DFT results

ZrHf4N5 [I4/mmm] / GGA-PBE / formation energy per atom -1.74 eV/atom
Au2Na [Fd-3m] / GGA-PBEsol / formation energy per atom -0.32 eV/atom
PrFe5Sn [Pnma] / GGA-PBE / formation energy per atom -0.04 eV/atom
TiCoCu [Imma] / r²SCAN / formation energy per atom -0.06 eV/atom
Hf3Ge3N8 [C2] / GGA-PBE / formation energy per atom -0.64 eV/atom
SnBiSbSe4 [R3m] / PET-MAD-S 1.6 (machine-learned potential) (remark: doubtful: it includes the strain energy of another functional's geometry) / formation energy per atom -0.36 eV/atom
SnZnO2 [Pmma] / rVV10 / formation energy per atom -1.26 eV/atom
TiVGeSi3 [C2] / SCAN (remark: doubtful: it includes the strain energy of another functional's geometry) / formation energy per atom -0.41 eV/atom
ZrW4N5 [I4/m] / WC (remark: doubtful: it includes the strain energy of another functional's geometry) / formation energy per atom -0.43 eV/atom
B8N7As [Fmm2] / rev-vdW-DF2 / formation energy per atom -0.77 eV/atom
HfSi2O6 [C222] / rev-vdW-DF2 (remark: doubtful: it includes the strain energy of another functional's geometry) / formation energy per atom -3.08 eV/atom
D019 Ti3Ga / WC (remark: doubtful: it includes the strain energy of another functional's geometry) / formation energy per atom -0.35 eV/atom
Hg3ZnSeTe3 [R3m] / AM05 / formation energy per atom -0.25 eV/atom
Cd3STe2 [I-4m2] / MACE-MPA-0 (machine-learned potential) / formation energy per atom -0.52 eV/atom
Sc2CuO3S [P-6m2] / GGA-PBE (remark: doubtful: it includes the strain energy of another functional's geometry) / formation energy per atom -2.14 eV/atom
MgZnGe2O6 [R3] / GGA-PBE (remark: doubtful: it includes the strain energy of another functional's geometry) / formation energy per atom -1.82 eV/atom
CuBeAs [P6_3/mmc] / PET-MAD-S 1.6 (machine-learned potential) / formation energy per atom 0.22 eV/atom
Hf2Nb2VN5 [I4/mmm] / GGA-PBEsol / formation energy per atom -1.49 eV/atom
ZrTi2VO8 [Cm] / r2SCAN+rVV10 (remark: doubtful: it includes the strain energy of another functional's geometry) / formation energy per atom -3.27 eV/atom
AuCuAl4 [Cccm] / GGA-PBE / formation energy per atom -0.20 eV/atom
YAl3N4 [Cmmm] / GGA-PBE / formation energy per atom -1.09 eV/atom
Pb2SnTiO6 [Amm2] / r2SCAN+rVV10 (remark: doubtful: it includes the strain energy of another functional's geometry) / formation energy per atom -2.15 eV/atom
Pt3Ni5Ge3Si5 [Pm] / GGA-PBEsol / formation energy per atom -0.55 eV/atom
HfWV2S8 [P2/m] / LDA / formation energy per atom -1.00 eV/atom